DFT (r2SCAN) run on β-trisilicon tetranitride, phosphorus interstitial finished: nearest-neighbour distance d_NN of P (neighbour: N), charge +2 = 1.94 Å, nearest-neighbour distance d_NN of P (neighbour: N), charge +1 = 1.89 Å, nearest-neighbour distance d_NN of P (neighbour: N), charge 0 = 1.91 Å, nearest-neighbour distance d_NN of P (neighbour: N), charge -1 = 2.00 Å, nearest-neighbour distance d_NN of P (neighbour: Si), charge -3 = 2.27 Å
r2SCAN+rVV10 run on GeCl4 adsorbed on the bare (110) facet of Mo, coverage 0.89 per nm², reacted: split into Ge (on Mo) and 4 × Cl (on Mo), 4 Ge-Cl bonds opened finished: net Bader charge on the adsorbate's original atoms = -2.85 e, Φ(with adsorbate) − Φ(without adsorbate) = -0.09 eV
rev-vdW-DF2//r2SCAN+rVV10 run on otherwise Cl-covered Si(001)-2×1, reaction SiH2I2(g) → SiH2I* + I* (dissociative adsorption) at the two atoms of one dimer (bare Si and bare Si), 2.36 nm² cell (remark: not checked against measurements) finished: E_ads before reaction (negative = bound) = -0.93 eV, overall reaction energy, from the separated reactants to the product = -2.29 eV
transition-state theory on rev-vdW-DF2//r2SCAN+rVV10 run on hydroxylated (101) surface of α-cristobalite SiO2, 4.9 OH nm⁻², all single silanols, reaction O-AlEt2* → O-Al(CH2CH2)* + C2H6 (hydrogen transfer between ligands; following O-H* + AlEt3 → O-AlEt2* + C2H6; the grafted Al is bonded to one O and one OH of the surface), surface cell area 1.63 nm² (remark: not checked against measurements; a lower path may exist) finished: common logarithm of the reaction rate constant over the barrier (s⁻¹) at T = 100 °C = -25.1, common logarithm of the reaction rate constant over the barrier (s⁻¹) at T = 200 °C = -17.0, common logarithm of the reaction rate constant over the barrier (s⁻¹) at T = 300 °C = -11.8, common logarithm of the reaction rate constant over the barrier (s⁻¹) at T = 400 °C = -8.1
PBEsol (partly with r2SCAN force constants) + T-matrix and Boltzmann transport run on monoclinic zirconium(IV) oxide [P21/c], arsenic-for-zirconium substitution, charge state -1, free-carrier scattering neglected, defect concentration 1 × 10²⁰ cm⁻³, directionally averaged (remark: the same calculation in r2SCAN missed its lab check on dopants that give free carriers; the defect's scattering is probably a little low; the host's anharmonic force constants fit less well than usual) finished: lattice thermal conductivity κ_L at room temperature including only the force-constant perturbation of the defect = 9.69 W/(m K)
DFT (r2SCAN) run on self-trapped hole center in the peroxide configuration (q = +2) in a-InGaZnO4 (quench rate 270 K ps⁻¹), charge +2, as a peroxide ion, with O bonded to Zn at 1.97 Å, Ga at 1.98 Å, In at 2.47 Å, and O bonded to Ga at 2.02 Å, In at 2.20 Å (remark: a learned potential made the glass; the holes would rather be in the valence band) finished: interatomic distance in the O–O bond = 1.515 Å, highest harmonic frequency from a partial Hessian of the defect atoms only = 794 cm^-1, average Bader charge of those O atoms = -0.70 e
ωB97X-D3(BJ) run on product complex of the gas-phase protolysis RhCp(CO)2 + HI → RhI(CO)2 + CpH, S = 0 finished: d(H–C) for the bond formed by the reaction = 1.10 Å, hydrogen-carbon bond order from Mayer analysis for the bond that the reaction forms = 0.92
a collision-limit estimate on ωB97M-V//PBE0-D3(BJ) run on the gas-phase reaction [SiMe2]2 → 2 SiMe2 (remark: not checked against measurements) finished: upper bound on log10(k∞/s⁻¹) at 200 °C = -3.0, upper bound on log10(k∞/s⁻¹) at 300 °C = 0.9, upper bound on log10(k∞/s⁻¹) at 400 °C = 3.6
DFT (r2SCAN) run on c-Si (Fd-3m) at a substitutional Te doping level of 9.2×10²⁰ cm⁻³ (atomic fraction 1.85%), periodic dopants in the neutral charge state, lattice vectors of the r2SCAN-relaxed undoped host, spin-orbit effects omitted (remark: the same calculation in HSE06 missed its lab check) finished: calculated change in E_g with doping (host-like valence edge to host-like conduction edge) = -0.058 eV
DFT (r2SCAN) run on monoclinic gallium sesquioxide, nickel-for-gallium substitution, 6-coordinate Ga site, mean Ga–O bond length 2.00 Å, spin-only moments 1 μB (charge 0) and 2 μB (charge -1) (remark: the host also self-traps holes; such energies were too low in their lab check) finished: vertical luminescence energy for valence-band hole capture, initial defect charge -1 = 0.49 eV, E_opt (vertical), hole photoionization to the valence band from charge 0 = 2.40 eV
r2SCAN+rVV10 run on β-ZrF4 (100) facet, reaction ZrH3* + F* → Zr vacancy + ZrH3F(g) at a top Zr atom (originally bonded to 6 F), surface unit cell of 1.54 nm² (remark: not checked against measurements) finished: ΔE_des of the etch product = 3.77 eV
DFT (PBEsol) run on pseudomorphic Nb on bare WC(0001), ending in W (remark: the same calculation in r2SCAN+rVV10 missed its lab check on wetting; the program warned about an electronic state) finished: adsorption energy per atom of the first monolayer, free-atom reference (positive = exothermic) = 7.77 eV
one-shot HSE06 on r2SCAN+rVV10 orbitals and geometries run on a free-standing (111) film of 8 cation layers cut from rhombohedral (R3) HfO2, indexed on a 5.1 × 5.1 × 5.1 Å cell, bare, faces named by its polarization as cut (remark: not checked against measurements) finished: ΔE_bulk of the parent phase relative to the m-phase (P21/c) = 211.0 meV per cation
r2SCAN+rVV10 run on manganese-doped Hf0.5Zr0.5O2 in the polar Pca2_1 phase, Mn on 3.12% of cation sites with compensating V_O on 1.56% of O sites, fully relaxed at zero stress, one Zr16Hf15MnO63 special quasirandom structure, uniform switching path that exchanges the polar and spacer layers (remark: this method missed its lab check; another path to the same state is lower; real films switch at far lower fields) finished: ideal coercive field from the steepest point of the switching energy profile, forward = 17.2 MV/cm, intrinsic coercive field from max. dE/dP along the path, backward switching = 14.7 MV/cm
hybrid DFT (HSE06) run on H interstitial near the interfaces of HfO2 on SiO2 on Si(110), 2.3 Å into the amorphous HfO2 from interface 3, the second interface of SiO2 with HfO2, bonded to 1 O at charge +1, bonded to 3 Hf at charge -1 (remark: one site in one model; one charge is only metastable; its depth differs with its charge; this method missed its lab check) finished: (+1/-1) charge transition level above the Si VBM = 1.27 eV, depth of the (+1/-1) transition level below the Si conduction band edge = -0.15 eV, E_t − E_v (+1/-1), a-HfO2 = 3.92 eV, thermodynamic transition level (+1/-1), energy below the conduction band minimum of amorphous HfO2 = 1.63 eV, E_t − E_v (+1/-1), a-SiO2 = 4.51 eV, thermodynamic transition level (+1/-1), energy below the conduction band minimum of amorphous SiO2 = 2.96 eV
ωB97M(2)//PBE0-D3(BJ) run on gas-phase reaction Mg(acac)2(NCMe) → Mg(acac)2 + MeCN, NCMe: acetonitrile, acac: acetylacetonato (remark: not checked against measurements) finished: bond dissociation enthalpy at 298 K = 28.8 kJ mol⁻¹
RPBE//rev-vdW-DF2 run on reaction Ti(CH3CH(CH2)CH3)CpCl2* → TiCpCl2* + CH3CH(CH2)CH3* on Al-terminated Al3Ti(110) (remark: this method puts whole depositions too far uphill) finished: ΔE of reaction with adsorbates at infinite separation = -1.30 eV
r2SCAN-D4//PBE0-D3(BJ) run on the gas-phase reaction SnMe3F → SnMe2F + Me finished: bond dissociation enthalpy at 298 K = 264.0 kJ mol⁻¹
optB88-vdW//rev-vdW-DF2 run on CH3CHC on the (10-15) surface of ruthenium (remark: the same calculation in rev-vdW-DF2 missed its lab check) finished: energy of formation from CH4(g) and H2(g) = 1.78 eV
rev-vdW-DF2//r2SCAN+rVV10 run on otherwise H-terminated Si(001)-(2×1), reaction GeH2(g) → GeH2* (addition to dangling bonds; the Ge atom bridges the two sites) at the two atoms of one dimer (bare Ge and bare Ge), surface cell area 2.36 nm² (remark: not checked against measurements) finished: overall reaction energy, from the separated reactants to the product = -2.32 eV
DD-r2SCAN run on wurtzite GaN [P63mc], Sb on Ga's site, net spin 1 μB at charge +1 and 0 μB at charge 0 (remark: such values missed their lab check) finished: vertical absorption energy for exciting an electron from the defect at charge 0 to the conduction band = 2.13 eV, vertical luminescence energy for valence-band hole capture, initial defect charge 0 = 1.56 eV
ωB97M-V/C-PCM//B3LYP-D4 run on oxidation of the Ga–P bond in the GaP cluster model Ga(OH)2(H2O)-PH2 by Cl2 in aqueous solution, stepwise oxidation mechanism, 3 additional explicit waters, etchant concentration 1 mol/L (remark: this method missed its lab check; includes the metal's uptake of water; the metal may hold too few waters) finished: ΔG_RC relative to isolated reactants (T = 25 °C) = -5.7 kJ mol⁻¹, Gibbs energy of the first intermediate relative to the separated reactants (with the bond whole and no new group other than water on the metal after the oxidant has split, 25 °C) = -205.4 kJ/mol, Gibbs energy of the second intermediate relative to the separated reactants (with the bond whole and no new group other than water on the metal after the oxidant has split, 25 °C) = -224.8 kJ/mol, Gibbs energy of the third intermediate relative to the separated reactants (with the bond whole and a new group other than water on the metal after the oxidant has split, 25 °C) = -245.6 kJ/mol, G_rel of the 4th TS (Ga–P bond-breaking step, 25 °C, separated reactants as reference) = -240.5 kJ mol⁻¹, Gibbs free energy of the product complex relative to the separated reactants at 25 °C = -348.5 kJ mol⁻¹
ωB97M-V//ωB97X-D3(BJ) run on gaseous RuClBr3⁺, doublet, cation of: tribromochlororuthenium finished: change in electronic energy from doublet to quartet = 0.31 eV
ωB97X-D3(BJ) run on gaseous Os(OH)4⁻, quartet, anion of: tetrahydroxoosmium finished: Os partial atomic charge (Hirshfeld) = 0.21 e, net Hirshfeld charge per coordinated OH group = -0.30 e, Hirshfeld ρ_s(Os) = 2.41, spin population of each hydroxido ligand (Hirshfeld) = 0.15